DFT (r2SCAN) gives Ni2Cu7Sn3 (#44) (remark: doubtful) a c-axis lattice parameter of 7.287 Å. DFT (r2SCAN) predicts that Co7Al2 (#164) (spin polarization neglected) (remark: doubtful: it includes the strain energy of another functional's geometry) has an energy relative to the ferromagnetically initialized state of 532.6 meV per Co atom. DFT (LDA) predicts that La2Pt3In3 (Amm2) has a near-Fermi-level density of states (DOS, window half-width ≈ 0.2 eV) of 0.477 states/eV per atom. DFT-PBEsol predicts that Ir2NiSn (#123) has a near-Fermi-level density of states (DOS, window half-width ≈ 0.2 eV) of 0.853 states/eV per atom and an average v_F of 3.192 10⁵ m/s. DFT-PBEsol predicts that Co3Ni (#194) (-0.8% uniaxial strain parallel to [1-100]) has an a of 4.878 Å, a c-axis lattice parameter of 3.975 Å, a density of 9.497 g cm⁻³, an average nearest-neighbor distance ⟨d_NN⟩ of 2.428 Å, a min. Ni–1NN distance of 2.438 Å and a longest Ni bond length in the first coordination shell of 2.459 Å. MACE-MPA-0 (machine-learned potential) predicts that PdAgSn6 (#148) has a Hill-averaged shear modulus G_H of 5.68 GPa, an E_Hill of 16.37 GPa, a c11 of 66.55 GPa, a c12 of 47.22 GPa, a c13 of 40.19 GPa and a c33 of 47.76 GPa. HSE06+D3(BJ) gives Na2PdI6 (#148) a computed electronic band gap of 0.91 eV. DFT-PBEsol predicts that In5AlP5Sb (#25) has a cell volume per atom of 25.8 Å^3/atom. DFT-PBEsol gives Sr2Pt4SnGeSi2 (#115) (at p = 8 GPa) a near-Fermi-level density of states (DOS, window half-width ≈ 0.2 eV) of 0.408 states/eV per atom. TASK predicts that ZrPtSi3 (#10) has a near-Fermi-level density of states (DOS, window half-width ≈ 0.2 eV) of 0.219 states/eV per atom. hybrid DFT (HSE06) predicts that TaCoGe (F-43m) has a computed electronic band gap of 1.76 eV. MACE-MPA-0 (machine-learned potential) gives Mn5SeTe4 (#119) (using the Cd5SeTe4 cell parameters) a bulk modulus B_0 of 36 GPa. BEEF-vdW predicts that inverse perovskite Yb3AlC has a cell volume per atom of 25.2 Å^3/atom. EAM (force field) predicts that ZrPtNi3Pd (Cm) (Cm order with 42% unlike pairs) has a v_t (polycrystal) of 1.706 km s⁻¹ and a Debye temperature Θ_D from the average sound velocity of 239.7 K. MS-B86bl gives Ba4PTe2Br (#139) a directionally averaged hole effective mass (harmonic mean) of 0.687 m0. PET-OMat-S (machine-learned potential) gives RuFeP2 (#11) (under biaxial strain of +1% in the (001) plane, other dimensions fixed) a strain-induced change in total energy of 3.476 meV atom⁻¹ and an average in-plane normal stress (+ tensile, − compressive) of 4.352 GPa.